Simulation summary

A C atom (in C11H10Co2O5; bonded to O and Co; one of 5 alike) of the adsorbed product of the step CCTBA → CO* + C11H10Co2O5* (CCTBA dissociates at its Co-C bond) on bare alpha-Al<sub>2</sub>O<sub>3</sub> (0001) (θ = 0.73 nm⁻²) was studied in r²SCAN ΔSCF on r²SCAN+rVV10 geometries (remark: not checked against measurements; the product may have lower forms), where its initial-state part of the C 1s shift (relative to C bonded to O and Co in gaseous CCTBA, a mean over 6 such atoms) equals -0.09 eV. Within r²SCAN ΔSCF on r²SCAN+rVV10 geometries, a C atom (in CH3Zn; bonded to 3 H and Zn) of reacted ZnMe2 (split into CH3Zn (on Mo) and CH3 (on Mo)) on adsorbate-free Mo(110) (θ = 0.89 nm⁻²) (remark: not checked against measurements; other products may be lower) is found to have an initial-state part of the C 1s shift (relative to C bonded to 3 H and Zn in gaseous ZnMe2, after adding the adsorbate-free surface's work function) of 0.24 eV. A C atom (bonded to 2 H at 1.08 to 1.10 Å and 2 Si at 1.94 to 1.98 Å; bonded to the added H; 0.7 Å into the amorphous SiO2 from the interface at the Si face (0001) of 4H-SiC) at interstitial H (charge 0; spin moment 1 μB; 1.1 Å into the amorphous SiO2 from the interface at the Si face (0001) of 4H-SiC) in a stack of nitrogen-containing SiO<sub>2</sub> on the ±(0001) surfaces of 4H-SiC was studied in PBEsol ΔSCF on HSE06 geometries (remark: atoms' shifts narrowly missed their lab check; one small model of the interface), where its initial-state C 1s binding energy shift relative to the same atom in the defect-free structure equals -0.86 eV and its C 1s chemical shift due to final-state effects, relative to the same atom in the defect-free system equals 0.50 eV. A C atom (bonded to 3 C) of intact adsorbed Ru(EtCp)2 on bare β-Si3N4(0001) (coverage 0.67 per nm²) was studied in r²SCAN ΔSCF on r²SCAN+rVV10 geometries (remark: not checked against measurements; the surface is metastable, as it has a lower form; partly dissociated, with a bond stretched by over 18%), where its initial-state part of the C 1s shift (relative to C bonded to 3 C and Ru in gaseous Ru(EtCp)2) equals 1.99 eV. A C atom (in C6H18N3Ti; bonded to 3 H and N; C-N 1.44 Å) of the adsorbed product of the step Ti(NMe2)4 → Ti(NMe2)3* + NMe2* on bare Ta(110) (coverage 0.81 per nm²) was studied in r²SCAN ΔSCF on r²SCAN+rVV10 geometries (remark: not checked against measurements; the product may have lower forms), where its initial-state part of the C 1s shift (relative to C bonded to 3 H and N in gaseous Ti(NMe2)4, a mean over 8 such atoms, after adding the adsorbate-free surface's work function) equals 1.50 eV. Within r²SCAN ΔSCF on r²SCAN+rVV10 geometries, a C atom (bonded to 3 H and C) of intact adsorbed butanal on adsorbate-free W(110) (θ = 0.88 nm⁻²) (remark: not checked against measurements) is found to have an initial-state part of the C 1s shift (relative to C bonded to 3 H and C in gaseous butanal, after adding the adsorbate-free surface's work function) of 0.83 eV. A C atom (bonded to H, 2 C and Ru; one of 4 alike) of intact adsorbed tricarbonyl(1,3-cyclohexadiene)ruthenium on clean TiN(100) slab (θ = 0.86 nm⁻²) was studied in r²SCAN ΔSCF on r²SCAN+rVV10 geometries (remark: not checked against measurements), where its initial-state part of the C 1s shift (relative to C bonded to H, 2 C and Ru in gaseous Ru(chd)(CO)3, a mean over 4 such atoms, after adding the adsorbate-free surface's work function) equals -0.98 eV. Within r²SCAN ΔSCF on r²SCAN+rVV10 geometries, a C atom (in CHO2; bonded to H and 2 O) of reacted HCOOH (split into CHO2 (on La) and H (on O)) on hydroxylated hexagonal La<sub>2</sub>O<sub>3</sub>(0001) (10.0 OH/nm²) (θ = 0.83 nm⁻²) (remark: not checked against measurements; one of several forms of this termination; the surface is metastable, as it has a lower form; other products may be lower) is found to have a ΔE<sub>IS</sub>(C 1s) relative to C bonded to H and 2 O in gaseous HCOOH of -2.00 eV. A C atom (bonded to H, O and 2 C; C-O 1.42 Å, C-C 1.52 Å) of intact adsorbed Hf(OiPr)4 on adsorbate-free Ru(0001) (θ = 0.63 nm⁻²) was studied in r²SCAN ΔSCF on r²SCAN+rVV10 geometries (remark: not checked against measurements), where its initial-state part of the C 1s shift (relative to C bonded to H, O and 2 C in gaseous Hf(OiPr)4, after adding the adsorbate-free surface's work function) equals 1.17 eV. Within r²SCAN ΔSCF on r²SCAN+rVV10 geometries, a C atom (in CHO2; bonded to H and 2 O) of reacted HCOOH (split into CHO2 (on Hf) and H (on O)) on hydroxylated m-HfO<sub>2</sub>(001) slab with 7.6 bridge-bonded OH per nm² of surface (θ = 0.95 nm⁻²) (remark: not checked against measurements; other products may be lower) is found to have a ΔE<sub>IS</sub>(C 1s) relative to C bonded to H and 2 O in gaseous HCOOH of -0.18 eV. Within r²SCAN ΔSCF on r²SCAN+rVV10 geometries, a C atom (in C8H24N4Ta; bonded to 3 H and N; one of 8 alike) of reacted Ta(NMe2)5 (split into C8H24N4Ta (on Rh) and C2H6N (on Rh)) on adsorbate-free Rh(111) (θ = 1.01 nm⁻²) (remark: not checked against measurements; other products may be lower) is found to have an initial-state part of the C 1s shift (relative to C bonded to 3 H and N in gaseous Ta(NMe2)5, after adding the adsorbate-free surface's work function) of 2.00 eV.